Calculated properties

When the lanthanum bismuth scandium oxide LaBiScO2 (Cmcm, #63) is calculated with DFT (r2SCAN), the ħω_p is 4.52 eV, the rms Fermi velocity ⟨v_F²⟩^(1/2) is 10.9 ×10⁵ m/s, the λ × ρ_0 is 26.3 ×10⁻¹⁶ Ω m², the minimum plasma energy ħω_p is 0.27 eV, the maximum plasma energy ħω_p is 5.59 eV and the product of resistivity and electron mean free path along the most favourable axis is 17.2 ×10⁻¹⁶ Ω m². We ran DFT (r2SCAN) on the nickel indium titanium sulfide NiInTiS3 (P21/m, #11) and found that its ħω_p is 1.64 eV, its rms Fermi velocity ⟨v_F²⟩^(1/2) is 2.15 ×10⁵ m/s, its λ × ρ_0 is 42.8 ×10⁻¹⁶ Ω m², its minimum plasma energy ħω_p is 0.79 eV, its maximum plasma energy ħω_p is 2.42 eV and its product of resistivity and electron mean free path along the most favourable axis is 20.6 ×10⁻¹⁶ Ω m².